With DFT-r2SCAN, we obtain for TlCrHfSe4 (space group P2/m) a ΔE$_f$ of -1.09 eV atom⁻¹. Calculations on LuTl$_3$ (space group #139) with DFT-r2SCAN yield a ΔE$_f$ of -0.12 eV atom⁻¹. With r2SCAN+U, we obtain for H$_2$O$_{10}$P$_3$V (space group #14) a ΔE$_f$ of -2.23 eV atom⁻¹. With r2SCAN+rVV10, we obtain for hexagonal MnNiGe (space group P63/mmc) a ΔE$_f$ of -0.32 eV atom⁻¹. Calculations on O$_5$Sc$_2$Tc (space group #12) with DFT-HSE06 yield a ΔE$_f$ of -2.91 eV atom⁻¹. Calculations on Cu2MgNi2O5 (space group C2/m) with DFT-r2SCAN yield a ΔE$_f$ of -1.33 eV atom⁻¹. With DFT-r2SCAN, we obtain for Ca$_3$Cs$_2$Ge$_8$ (space group #12) a ΔE$_f$ of -0.41 eV atom⁻¹. With r2SCAN+rVV10, we obtain for ilmenite CoO$_3$Ti a ΔE$_f$ of -2.52 eV atom⁻¹. Experimentally, it has a formation enthalpy of -1207.5 kJ/mol (trigonal, 298 K). With DFT-r2SCAN, we obtain for NiFeO3 (space group R3) a ΔE$_f$ of -1.36 eV atom⁻¹. With DFT-r2SCAN, we obtain for Mg2Ga (space group P-62c) a ΔE$_f$ of -0.15 eV atom⁻¹. As measured, it has a formation enthalpy of -35.1 kJ/mol, or -0.12126 eV/atom (referred to solid Mg and solid Ga). Calculations on BaCuFeS$_3$ (space group #12) with DFT-r2SCAN yield a ΔE$_f$ of -1.19 eV atom⁻¹. Calculations on TiGeSiO6 (space group P1) with DFT-HSE06 yield a ΔE$_f$ of -2.58 eV atom⁻¹. With DFT-r2SCAN, we obtain for Gd$_2$Rh$_3$Si$_5$ (space group #72) a ΔE$_f$ of -1.00 eV atom⁻¹. Calculations on Cs7KPdP (space group Pm) with DFT-r2SCAN yield a ΔE$_f$ of -0.17 eV atom⁻¹. Calculations on CrO$_6$Sr$_2$Tc (space group #36) with r2SCAN+U yield a ΔE$_f$ of -2.57 eV atom⁻¹. Calculations on Ba$_4$CoO$_5$ (space group #129) with DFT-r2SCAN yield a ΔE$_f$ of -2.44 eV atom⁻¹.